Computed values

Formula & System & Theory & Remark & CBM depth below vacuum [eV] \\
\hline
Sn2SSe & nanosheet, -1.2% uniaxial strain along the shortest lattice vector & PBE & doubtful & 3.41 \\
BiSnSbTe4 & nanosheet, +1.5% equibiaxial in-plane strain & PBEsol & - & 4.60 \\
GeSb2S4 & sheet & PBEsol & doubtful & 5.85 \\
palladium(II) selenite & nanosheet, +1.5% equibiaxial in-plane strain & LDA & - & 4.44 \\